Sr2HfS4 (Pbam)
functional: r²SCAN+rVV10
formation enthalpy: -2.20 eV per atom

2H-AuAlO2 (P63/mmc)
functional: r²SCAN+rVV10
formation enthalpy: -2.12 eV per atom

YAlGe (No. 63)
functional: r2SCAN
formation enthalpy: -0.72 eV per atom

Ba8Pb2Sn3Sb3O24 (No. 221)
functional: r2SCAN
formation enthalpy: -2.29 eV per atom

HgCdGa (No. 107)
functional: r²SCAN+rVV10
formation enthalpy: 0.11 eV per atom

LiSr4CeCd4As7 (No. 194)
functional: r2SCAN
formation enthalpy: -1.03 eV per atom

WTe5 (No. 63)
functional: vdW-DF-cx
formation enthalpy: 0.12 eV per atom

HfWTe (No. 129)
functional: r2SCAN
formation enthalpy: -0.03 eV per atom

geikielite (MgTiO3)
functional: r2SCAN
formation enthalpy: -3.24 eV per atom
measured: formation enthalpy -1571.8 kJ/mol (298 K)

LaTaO4 (Pbca)
functional: r2SCAN
formation enthalpy: -3.50 eV per atom

CuSb2 (No. 225)
functional: r²SCAN+rVV10
formation enthalpy: 0.20 eV per atom

Cd4SiAs4 (No. 4)
functional: r²SCAN+rVV10
formation enthalpy: -0.14 eV per atom

CaPtHf2O6 (Cmmm)
functional: r²SCAN+rVV10
formation enthalpy: -3.06 eV per atom

TaIrSi (No. 62), no spin
functional: HSE06
formation enthalpy: -1.00 eV per atom

Rb3K3BaHfNb6O21 (No. 1)
functional: r2SCAN
formation enthalpy: -2.87 eV per atom

GeSiO4 (No. 152)
functional: r2SCAN
formation enthalpy: -2.38 eV per atom

Sn4Bi3 (I-43d)
functional: r²SCAN+rVV10
formation enthalpy: 0.14 eV per atom

Ba2PbTaO6 (R-3)
functional: LDA
formation enthalpy: -2.78 eV per atom

Sb2TeS2 (No. 62)
functional: r²SCAN+D4
formation enthalpy: -0.22 eV per atom

Cs6PdTa4F28 (No. 2)
functional: r²SCAN+rVV10
formation enthalpy: -3.34 eV per atom

CrTaO4 (P2/m)
functional: r²SCAN+U
formation enthalpy: -2.80 eV per atom

Mg2VN2 (No. 164)
functional: r2SCAN
formation enthalpy: -0.87 eV per atom

Cu4Co3AlO8 (No. 166)
functional: r²SCAN+U
formation enthalpy: -1.39 eV per atom

KNbS2 (No. 194)
functional: r²SCAN+rVV10
formation enthalpy: -1.43 eV per atom

NiPdO3 (No. 148)
functional: r²SCAN+U
formation enthalpy: -0.86 eV per atom

Na2MgSn (P63/mmc)
functional: HSE06+D3
formation enthalpy: -0.28 eV per atom

Ti2WAl (No. 123)
functional: r2SCAN
formation enthalpy: -0.29 eV per atom

YSc2O4 (No. 63)
functional: r2SCAN
formation enthalpy: -3.65 eV per atom

Lu3Al(TeO6)(BO3)2 (R3)
functional: HSE06
formation enthalpy: -2.83 eV per atom

LaNiGa2 (No. 65)
functional: r2SCAN
formation enthalpy: -0.67 eV per atom

CuMg4O5 (No. 5)
functional: r²SCAN+U
formation enthalpy: -2.58 eV per atom

Bi3Fe2GaO9 (No. 9)
functional: r²SCAN+U
formation enthalpy: -1.60 eV per atom